First-principles data

| Crystal | Symmetry | System | Functional | Remark | Result |
|---|---|---|---|---|---|
| BiTeI | P3m1 | hole carriers | r2SCAN with spin–orbit coupling | The undoped crystal's own electrons and holes change the coefficient by 10 μV/K or more up to 10¹⁹ per cm³ at 600 K and up to 10¹⁹ at 900 K, and the second set's often at heavier doping and lower temperature too. Those values, of which some even have their sign reversed, hang on the gap, and on giving electrons and holes the same relaxation time. r2SCAN usually makes a gap too narrow. HSE06 gives these bands a gap of 0.44 eV | highest power factor over relaxation time (300 K) 7.9 ×10¹⁰ W/(m K² s); highest power factor over relaxation time (600 K) 23 ×10¹⁰ W/(m K² s); highest power factor over relaxation time (900 K) 42 ×10¹⁰ W/(m K² s) |
| LaCrS3 | Pnma | - | r2SCAN meta-GGA | - | rms displacement at 298 K (S, a) 0.080 Å; rms displacement at 298 K (S, b) 0.077 Å; rms displacement at 298 K (S, c) 0.079 Å |
| BiAuS2 | R-3m | - | r2SCAN and r2SCAN+rVV10 | - | electronic permittivity 8.83; ionic permittivity 19.4; refractive index 2.97; birefringence 0.160; reflectance below the gap 0.246; electronic polarisability 19.3 Å³ per formula unit |
| Li4TiO4 | Cmcm | conduction-band electrons | r2SCAN with spin–orbit coupling | The electrons are so heavy that they may hop rather than move in bands, which the calculation assumes | Seebeck coefficient at 900 K (doping 1e+18 per cm³) -830 μV/K; Seebeck coefficient at 900 K (doping 1e+19 per cm³) -632 μV/K; Seebeck coefficient at 900 K (doping 1e+20 per cm³) -434 μV/K; Seebeck coefficient at 900 K (doping 1e+21 per cm³) -233 μV/K |
| YRuSi | Pnma | - | r2SCAN meta-GGA | - | mean phonon frequency (Y) 148 cm-1; mean phonon frequency (Ru) 151 cm-1; mean phonon frequency (Si) 289 cm-1 |
| CsNdZnTe3 | Cmcm | - | r2SCAN and r2SCAN+rVV10 | - | highest polar longitudinal frequency 193 cm-1 |
| HgVO3 | P-1 | temperature: 300 K | r2SCAN+rVV10 | - | lattice thermal conductivity 2.1 W/(m K); isotopically pure lattice thermal conductivity 2.1 W/(m K); lattice thermal conductivity in 100 nm grains 1.9 W/(m K); lattice thermal diffusivity 0.93 mm²/s; isochoric heat capacity 2.26 MJ/(m³ K); heat capacity weighted anharmonic linewidth percent of frequency 3.2 |
| Mg3Si2O5(OH)4 | P31m | - | r2SCAN+rVV10 and r2SCAN | - | elastic constant (C11) 240 GPa; elastic constant (C12) 86.8 GPa; elastic constant (C13) 17.8 GPa; elastic constant (C33) 91.7 GPa; elastic constant (C44) 10.5 GPa; elastic constant (C15) -2.0 GPa |
| Sr2ZrO4 | Pbam | hole carriers | HSE06 with spin–orbit coupling | - | highest power factor over relaxation time (300 K) 11 ×10¹⁰ W/(m K² s); highest power factor over relaxation time (600 K) 19 ×10¹⁰ W/(m K² s); highest power factor over relaxation time (900 K) 24 ×10¹⁰ W/(m K² s) |
| RhBr3 | C2/m | - | r2SCAN with spin–orbit coupling | The undoped crystal's own electrons and holes change the coefficient by 10 μV/K or more up to 10¹⁸ per cm³ at 900 K, and the second set's often at heavier doping and lower temperature too. Those values hang on the gap, and on giving electrons and holes the same relaxation time. r2SCAN usually makes a gap too narrow. HSE06 gives these bands a gap of 2.49 eV | undoped Seebeck coefficient (900 K) -208 μV/K |
| YAlSe3 | Cmc2_1 | temperature: 300 K | r2SCAN+rVV10 | - | median free path (heat carriers) 53 nm; median speed (heat carriers) 2.0 km/s; median lifetime (heat carriers) 24 ps |
| Sr3ZnNiO6 | R-3c | temperature: 300 K | r2SCAN+U | - | cubic forces at classical thermal displacements percent of harmonic 14; four phonon percent of heat carrying phonons scattering 6; tunnelling percent of conductivity 10 |
| PrBi2O4Cl | P4/mmm | at 300 K | r2SCAN meta-GGA | - | cubic forces at classical thermal displacements percent of harmonic 15; four phonon percent of heat carrying phonons scattering 13; tunnelling percent of conductivity 4 |
| NaZnMoO4(OH) | Pnma | - | r2SCAN meta-GGA | - | percent change of axes for 1 percent of volume (a) 0.29; percent change of axes for 1 percent of volume (b) 0.41; percent change of axes for 1 percent of volume (c) 0.31 |
| Cu3GeO4 | Pmn2_1 | - | PBEsol+U | signs depend on the cell's orientation | piezoelectric stress coefficient (e15) 0.20 C/m²; piezoelectric stress coefficient (e24) 0.43 C/m²; piezoelectric stress coefficient (e31) 0.38 C/m²; piezoelectric stress coefficient (e32) 0.33 C/m²; piezoelectric stress coefficient (e33) -0.64 C/m² |
| K4PbO4 | P-1 | - | r2SCAN meta-GGA | - | vibrational free energy (50 K) 38 meV/atom; vibrational free energy (100 K) 34 meV/atom; vibrational free energy (200 K) 15 meV/atom; vibrational free energy (298 K) -13 meV/atom; vibrational free energy (600 K) -142 meV/atom; vibrational free energy (1000 K) -372 meV/atom |